First-principles data

paraelectric LiNbO₃, -3% biaxial strain in (112̄0), no Poisson relaxation
functional: HSE06@PBE
theoretical min. direct gap: 4.588 eV
observed: unstrained LiNbO3 (R3c): smallest direct gap = 4.3 eV (single crystal, 298 K, direct transition)